DFT results

| compound | symmetry | case | method | result |
|---|---|---|---|---|
| Cl6 Li1 Na2 Tl1 | R3 | - | HSE06 | calculated gap between filled and empty levels 3.813 eV |
| Ga2 Sb1 Y1 | P4/mmm | Sn_Sb center, 1 in 8 | HSE06 | substitution energy 0.17 eV |